{"compound": "Sc4Ru3Si", "space_group": "P4/mmm, no. 123", "method": "r²SCAN", "E_form [eV/atom]": -0.65}
{"compound": "CaAg3", "space_group": "R-3m, no. 166", "method": "r²SCAN", "E_form [eV/atom]": -0.22}
{"compound": "CmTa2O7", "space_group": "C2/m", "method": "r²SCAN", "E_form [eV/atom]": -3.06}
{"compound": "Au7Zn2Al", "space_group": "P3m1", "method": "r²SCAN", "E_form [eV/atom]": -0.14}
{"compound": "Hf4SnC2P", "space_group": "P-6m2, no. 187", "method": "r²SCAN", "E_form [eV/atom]": -1.04}
{"compound": "Fr2NaRuF6", "space_group": "Fm-3m, no. 225", "method": "r²SCAN", "E_form [eV/atom]": -2.60}
{"compound": "SrRuSn4", "space_group": "I4/mcm", "method": "r²SCAN", "E_form [eV/atom]": -0.30}
{"compound": "Ac2PH2Cl", "space_group": "P-3m1, no. 164", "method": "r²SCAN", "E_form [eV/atom]": -1.54}
{"compound": "C17H12ClNO5", "space_group": "P-1, no. 2", "method": "r2SCAN+rVV10", "E_form [eV/atom]": -0.27}
{"compound": "Hf2TaAu", "space_group": "P4/mmm, no. 123", "method": "r²SCAN", "E_form [eV/atom]": -0.25}
{"compound": "ScHfRhPt", "space_group": "F-43m, no. 216", "method": "r²SCAN", "E_form [eV/atom]": -1.06}
{"compound": "CuAu4ZnAl2", "space_group": "R-3m", "method": "r²SCAN", "E_form [eV/atom]": -0.26}
{"compound": "Zr4C2BiAs", "space_group": "P-6m2", "method": "r²SCAN", "E_form [eV/atom]": -0.95}
{"compound": "LaY2Al", "space_group": "P4/mmm, no. 123", "method": "r²SCAN", "E_form [eV/atom]": -0.22}
{"compound": "RbTlGe2Cl6", "space_group": "C2/c, no. 15", "method": "r2SCAN+rVV10", "E_form [eV/atom]": -1.29}
{"compound": "YPtSi", "space_group": "Pnma, no. 62", "method": "r²SCAN", "E_form [eV/atom]": -1.28}
{"compound": "Mg2Ir3Si", "space_group": "Cmmm", "method": "r²SCAN", "E_form [eV/atom]": -0.61}
{"compound": "PbMn2I6", "space_group": "C2/m, no. 12", "method": "r2SCAN+U+rVV10", "E_form [eV/atom]": -0.79}
{"compound": "Tl2AcScTe4", "space_group": "P2/m, no. 10", "method": "r2SCAN+rVV10", "E_form [eV/atom]": -1.16}
{"compound": "Li7Ni5O12", "space_group": "C2, no. 5", "method": "r2SCAN+U", "E_form [eV/atom]": -1.55}
{"compound": "YRh4Zn8", "space_group": "I4/mmm, no. 139", "method": "r²SCAN", "E_form [eV/atom]": -0.46}
{"compound": "Cu2ZrGa", "space_group": "Fm-3m, no. 225", "method": "r²SCAN", "E_form [eV/atom]": -0.33}
{"compound": "YHf2ZrN4", "space_group": "Imma, no. 74", "method": "r²SCAN", "E_form [eV/atom]": -1.93}
{"compound": "La3PdIn11", "space_group": "P4/mmm", "method": "r²SCAN", "E_form [eV/atom]": -0.58}